Within hybrid DFT (HSE06), an O vacancy in amorphous InGaZnO4 of low density (5.53 g/cm³) (remark: a learned potential made the glass; not checked against measurements; the RPA puts such levels lower in energy) is found to have a standard deviation among samples of the (+2/0) adiabatic transition level, each charge's most stable site of 0.12 eV.